First-principles data

[DFT-HSE06] Cu2Al2Se3Te [C2, No. 5], Cu-site Ag (Ag_Cu), doped with 12.5% silver: unit cell dimension a = 12.62 Å, cell length b = 5.775 Å, length of lattice vector c = 5.805 Å, mean distance between the dopant and its 4 nearest neighbours = 2.647 Å, per-atom volume change ΔV/V_0 = 1.536 %
[DFT-r2SCAN] BaMg5Au2 [Immm, No. 71], Mg-site Ca (Ca_Mg) (2-fold site), site fraction 1/20: unit cell dimension a = 4.443 Å, cell length b = 8.290 Å, length of lattice vector c = 10.96 Å, mean distance between the dopant and its 2 nearest neighbours = 2.851 Å, per-atom volume change ΔV/V_0 = 2.242 %
[DFT-PBEsol] Mg2Zn4S3Se3 [Cm, No. 8]: unit cell dimension a = 20.58 Å, cell length b = 3.944 Å, length of lattice vector c = 6.866 Å
[DFT-PBEsol] Mg5Bi, thin (10-10)-oriented layer, thickness ≈ 8 Å, indexed as {11-20} in the underlying hexagonal cell: unit cell dimension a = 5.552 Å, cell length b = 15.99 Å, mean nearest-neighbor separation = 3.049 Å, out-of-plane distance between the outermost atoms = 6.615 Å